{"compound": "Au3Ag2In4", "space_group": "P3m1", "system": "(11-20) slab, 9.0 Å film", "method": "r2SCAN+D3(BJ)", "work function φ [eV]": 4.4}
{"compound": "half-Heusler ZrPdGe", "system": "(110) slab, 6.5 Å film", "method": "HISS", "remark": "doubtful", "work function φ [eV]": 4.1}
{"compound": "Mn5FeCo6", "space_group": "Cmmm", "system": "(010) surface, 6.0 Å film", "method": "HISS", "work function φ [eV]": 4.1}
{"compound": "Pd2AuBi", "space_group": "Fm-3m", "system": "(110) slab, 9.3 Å film", "method": "HSE06 hybrid DFT", "work function φ [eV]": 4.6}
{"compound": "kullerudite (nickel diselenide)", "system": "(100) slab, 7.3 Å film", "method": "GGA-PBEsol", "work function φ [eV]": 5.0}
{"compound": "Sr2Ir2Si", "space_group": "C2/c", "system": "(100) slab, 9.6 Å film", "method": "vdW-DF-cx", "work function φ [eV]": 1.4}
{"compound": "Ti3Zn2Ga", "space_group": "P4/mmm", "system": "(101) slab, 8.1 Å film", "method": "r2SCAN+SOC", "work function φ [eV]": 4.0}
{"compound": "Sc3Ir2Zn", "space_group": "P4/mmm", "system": "(101) slab, 6.1 Å film", "method": "r2SCAN+D3(BJ)-ATM", "work function φ [eV]": 3.5}
{"compound": "HfNi2Si2", "space_group": "I4/mmm", "system": "(100) surface, 7.4 Å film", "method": "GGA-PBEsol", "work function φ [eV]": 4.8}
{"compound": "Y6AsSe5", "space_group": "C2/m", "system": "(010) slab, 12.1 Å film", "method": "GGA-PBEsol", "work function φ [eV]": 2.8}
{"compound": "Nb2Ru3Al", "space_group": "P4/mmm", "system": "(110) slab, 4.4 Å film", "method": "MS0", "work function φ [eV]": 4.6}
{"compound": "Au2Ag6Sb", "space_group": "Immm", "system": "(010) slab, 13.0 Å film", "method": "WC", "work function φ [eV]": 4.1}